Calculated properties

Formula & Symmetry & Case & Functional & Remark & ΔE relative to the P21/c configuration [meV/atom] \\
\hline
FePdSe$_{4}$ & P-1 & - & HISS & doubtful: it includes the strain energy of another functional's geometry & -10.42 \\
CaMgO$_{4}$ & P2$_{1}$/c & P-1 order with 67% unlike pairs & N12-SX & doubtful: it includes the strain energy of another functional's geometry & 0.175 \\
TiTaO$_{4}$ & Pnc2 & - & SevenNet-0 (machine-learned potential) & - & 5.213 \\